unsupported (001) nanosheet comprising 6 cationic layers of m-Hf0.5Zr0.5O2 (P21/c), planes alternating Hf and Zr, 2×1 in-plane supercell, unpassivated, 2 Lu substituting Hf plus 1 O vacancy per 53 Å² surface cell, dopants in the second cation layer from the lower-vacuum-level face of the undoped film | r2SCAN+rVV10 (remark: this method missed its lab check) | segregation energy from the film's middle (negative if favorable): -0.057 eV per Lu